Compound  Space group  Theory  Shear modulus G [GPa]  Young's modulus of elasticity [GPa]  Poisson's ratio σ  Density ρ [g/cm^3]  Bulk modulus under hydrostatic loading [GPa]  Universal anisotropy index A^U
ZrTa2Ir2Ga2  No. 166  r2SCAN meta-GGA  78.5  203  0.29  12.7  159  0.34